Computed values

- FPPbSn (No. 38): DFT-LDA density of states within about 0.2 eV of the Fermi level 0.256 states/eV per atom, mean Fermi velocity 4.931 10⁵ m/s
- aluminum nitride AlN (No. 194): GGA-PBE mean electron mass 0.44 electron masses
- WTa3N2 (Imm2): PET-MAD-S 1.6 (machine-learned potential) volume 13 Å³ per atom
- In2Ga2N3As (P3m1): PBE+D3(BJ) energy of formation 0.0 eV per atom